wurtzite GaN co-doped with Ca (12.5% of cation sites) and Sn (12.5% of cation sites), fully relaxed Ga36Ca6Sn6N48 supercell, one special quasi-random structure by r²SCAN+rVV10 (remark: not checked against measurements) -> ε⊥(0) relative to c at fixed strain 10.76, ε33^S (static) 11.97
otherwise hydrogen-terminated Si(110) surface, band of the Si-Cl stretch of Cl bonded to Si (one mode per cell) at the reacting site before the step SiH2Cl* → SiH* + HCl(g) (at two bonded surface atoms (Ge-SiH2Cl and Ge-H)), in-plane cell area of 1.3 nm² by DFT-PBEsol (remark: not checked against measurements) -> infrared band strength per cell for out-of-plane polarisation 29 km/mol
amorphous indium gallium zinc oxide with an atomic ratio of In:Ga:Zn = 1:3:2, O atom (bonded to 4 Zn at 1.91 to 2.01 Å), undefected host, quenched structure no. 5 by DFT-r2SCAN (remark: such values missed their lab check; a learned potential made the glass) -> electric quadrupole coupling constant C_Q of the O-17 nucleus 1.87 MHz, quadrupolar asymmetry 0.81
In2O3 (bulk) [Ia-3], etch reaction 1/2 In2O3(s) + 3 HCl(g) + pyridine(g) → InCl3(py)(g) + 1.5 H2O(g) (py = pyridine) by HSE06-D3(BJ)//r²SCAN+rVV10 (remark: only r2SCAN+rVV10 has a lab check's verdict) -> overall reaction energy, normalized per atom removed -1.74 eV
amorphous SiO2 after drying, with 1.4 free OH/nm² and exposed, strained Si centers, N atom (bonded to H and 2 C, and to Si of the surface) of intact adsorbed HNMe2, adsorption density 0.69 nm⁻² by HSE06 ΔSCF on r²SCAN+rVV10 geometries (remark: not checked against measurements; one small patch, and a learned potential made the glass; the surface is metastable, as it has a lower form) -> core-level N 1s binding-energy shift (relative to N bonded to H and 2 C in gaseous HNMe2) 2.67 eV
H2S on the bare (10-10) surface of wurtzite ZnO, coverage 0.75 per nm², reacted: split into SH (on Zn) and H (on O), 1 S-H bond opened by r²SCAN+rVV10 -> shortest S-Zn bond length between adsorbate and surface 2.35 Å, shortest H-O bond length between adsorbate and surface 0.96 Å
amorphous InGaZnO4 with 6.9 OH groups/nm², surface Zn atom (bonded to 3 O, and to F of the adsorbate; 1.2 Å below the adsorbate-free surface's top heavy atom) beside reacted MoF6 (turned into F6MoO (with O from the slab, on In and Zn)), adsorption density 0.86 nm⁻² by PBEsol ΔSCF on r²SCAN+rVV10 geometries (remark: its lab check passed, but had no case like this; one small patch, and a learned potential made the glass; the surface is metastable, as it has a lower form; its calibration, in a metal, may not carry over; other products may be lower) -> Zn 2p3/2 core-electron binding energy (CEBE) from the adsorbate-free substrate's vacuum level on a scale anchored to one measured line 1026.79 eV
8-formula-unit SrTiO3 perovskite supercell with 1 Sn substituted for Ti, stress-free, space group R3, pseudocubic axes a ≤ b ≤ c by DFT-PBEsol (remark: not checked against measurements; omits the quantum motion that keeps real SrTiO3 non-polar; includes local shifts around the defects) -> site-averaged Ti polar displacement δa 0.057 Å, mean Ti polar displacement along the b axis 0.057 Å, average polar shift of Ti in the c direction 0.057 Å
gaseous CuI, 10 Pa in a N2 background of 100 Pa by PBE0-D3(BJ) (remark: not checked against measurements) -> log10 of the fraction of formula units in monomeric form at equilibrium at 100 °C -16.2, log10 of the fraction of formula units in monomeric form at equilibrium at 200 °C -11.1, log10 of the fraction of formula units in monomeric form at equilibrium at 300 °C -7.8, log10 of the fraction of formula units in monomeric form at equilibrium at 400 °C -5.4
orthorhombic antipolar ZrO2 (space group No. 61, Pbca) containing barium on 3.12% of its cation sites and charge-balancing oxygen vacancies on 1.56% of its O sites, film constrained in plane to the (111) net of the polar phase, biaxially strained by -3%, own lowest-energy orientation, alloy modeled by one Zr31BaO63 SQS by r²SCAN+rVV10 (remark: not checked against measurements) -> pseudocubic lattice parameter, shortest axis 4.992 Å, intermediate-length cell edge in the pseudocubic setting 5.069 Å, longest pseudocubic lattice constant 5.222 Å
gas-phase dissociative electron attachment e⁻ + Nb(NtBu)Br2 → NbBr2 + NtBu⁻ by PBE0-D3(BJ)//ωB97X-D3(BJ) (remark: not checked against measurements) -> thermochemical reaction threshold ΔE(0 K) 5.05 eV
few-layer WSe2 (4 layers) with AbA CaC AcA CaC stacking order, registry given bottom first, anions in caps by DFT (LDA) (remark: not checked against measurements) -> interlayer distance between the facing atomic planes of layers 1 and 2 from the bottom 3.085 Å, interlayer distance between the facing atomic planes of layers 2 and 3 from the bottom 3.074 Å, interlayer distance between the facing atomic planes of layers 3 and 4 from the bottom 3.067 Å